Within r2SCAN meta-GGA, tetragonal Ni2SrBa3Sb2O12 (#115) (using the Ba3SrNi2Bi2O12 cell parameters) is found to have a total magnetic moment per atom of 0.10 Bohr magnetons per atom.
cubic PbU (#221) was studied in HSE06 hybrid DFT, where its total magnetic moment per atom equals 1.86 Bohr magnetons per atom.
monoclinic VAlO3 (#12) (120° magnetic spiral) was studied in DFT (PBEsol), where its total magnetic moment per atom equals 0.00 Bohr magnetons per atom.
Within DFT (PBEsol), monoclinic AuCrSe4 (#10) (uud state) is found to have a total magnetic moment per atom of 0.16 Bohr magnetons per atom.
Within mBEEF, trigonal Hf3VS4Te4 (#156) (shear strain of +2.4% between the [11-20] and [0001] directions) is found to have a total magnetic moment per atom of 0.10 Bohr magnetons per atom.
Within TM, hexagonal Ga2Ni4GdLa (#187) is found to have a total magnetic moment per atom of 0.89 Bohr magnetons per atom.
Cs2InCrBr6 (Fm-3m) was studied in r²SCAN+rVV10 (remark: not the ground state), where its total magnetic moment per atom equals 0.30 Bohr magnetons per atom.
trigonal ZnEu2H6 (#164) was studied in WC, where its total magnetic moment per atom equals 1.55 Bohr magnetons per atom.
orthorhombic Ni4Pt3Fe4Mn (#47) was studied in HSE06 hybrid DFT (remark: doubtful: it relaxed to a cell whose proportions differ from the given one's by over 8%), where its total magnetic moment per atom equals 1.85 Bohr magnetons per atom.
Within DFT (PBEsol), MgCoSn (P4/nmm) is found to have a total magnetic moment per atom of 0.03 Bohr magnetons per atom.
tetragonal HfFeMnSi2 (#119) was studied in HSE06 hybrid DFT (remark: doubtful: it relaxed to a cell whose proportions differ from the given one's by over 8%), where its total magnetic moment per atom equals 1.15 Bohr magnetons per atom.
Ba2MnNbO6 (Fm-3m) (spins alternating (001) planes) was studied in HSE06 hybrid DFT, where its total magnetic moment per atom equals 0.00 Bohr magnetons per atom.
rhombohedral UKF6 (#148) was studied in HISS, where its total magnetic moment per atom equals 0.12 Bohr magnetons per atom.
Within r2SCAN meta-GGA, CoPd3 (Pmmn) (on the lattice of CoNi3) is found to have a total magnetic moment per atom of 0.76 Bohr magnetons per atom. Measurements on unstrained CoPd3 (phase not stated) find a saturation moment per atom of 0.84 μB.
Within MVS, trigonal CuCo (#164) (under 5 GPa) is found to have a total magnetic moment per atom of 0.89 Bohr magnetons per atom.
trigonal RhScBaO6 (#163) (-3% isotropic strain within the (0001) plane) was studied in r2SCAN meta-GGA, where its total magnetic moment per atom equals 0.22 Bohr magnetons per atom.
Within DFT-LDA, FeIr3 (Pm-3m) is found to have a total magnetic moment per atom of 0.00 Bohr magnetons per atom.
tetragonal Ni10RhCo (#139) was studied in mBEEF, where its total magnetic moment per atom equals 0.86 Bohr magnetons per atom.
Within EV93, orthorhombic InCo2Lu (#51) is found to have a total magnetic moment per atom of 0.68 Bohr magnetons per atom.
AgMnTiS4 (Imma) (+3% biaxial strain in the (001) plane) was studied in r2SCAN meta-GGA, where its total magnetic moment per atom equals 0.00 Bohr magnetons per atom.
tetragonal CrCs4Te4 (#121) was studied in HSE03, where its total magnetic moment per atom equals 0.22 Bohr magnetons per atom.
BaCrF6 (R-3m) (spins alternating (10-11) planes) was studied in r2SCAN meta-GGA, where its total magnetic moment per atom equals 0.00 Bohr magnetons per atom.
Within WC, tetragonal Co2PtFeMn2 (#99) is found to have a total magnetic moment per atom of 2.13 Bohr magnetons per atom.
Within DFT (PBEsol), trigonal PdCoIr2Si2 (#156) (-2% isotropic strain within the (0001) plane) is found to have a total magnetic moment per atom of 0.12 Bohr magnetons per atom.
Within MS-PBEl, trigonal NiCd2O3 (#164) (ferromagnetic alignment) is found to have a total magnetic moment per atom of 0.33 Bohr magnetons per atom.
Fe3Mo (Pm-3n) (on the lattice of CrFe3) was studied in DFT (PBEsol), where its total magnetic moment per atom equals 1.30 Bohr magnetons per atom.
Within LAK, CsVAs2O7 (C2) is found to have a total magnetic moment per atom of 0.18 Bohr magnetons per atom.
tetragonal InCoTiHf (#99) (uniaxial [110] strain of -2%) was studied in DFT (PBEsol) (remark: doubtful), where its total magnetic moment per atom equals 0.21 Bohr magnetons per atom.
orthorhombic AuAg3Ti3 (#63) (Cmcm chemical order, 56% hetero-pairs) was studied in r2SCAN meta-GGA, where its total magnetic moment per atom equals 0.09 Bohr magnetons per atom.
Within r2SCAN meta-GGA, orthorhombic FePdSrAs2 (#22) ([001] axis strained by +2.4%, remaining dimensions unchanged) is found to have a total magnetic moment per atom of 0.00 Bohr magnetons per atom.
Within N12, monoclinic MnHgSSe (#8) (using the HgZnSSe cell parameters) is found to have a total magnetic moment per atom of 1.25 Bohr magnetons per atom.
RbIn2TiCl6 (R3) was studied in HSE06 hybrid DFT, where its total magnetic moment per atom equals 0.10 Bohr magnetons per atom.